DFT-r2SCAN gives V4W3TaGe4 in I4mm (remark: doubtful: the cell and its end members may not have kept one structure) an energy of mixing from TaVGe and WVGe in the P4/nmm structure of 0.018 meV/atom.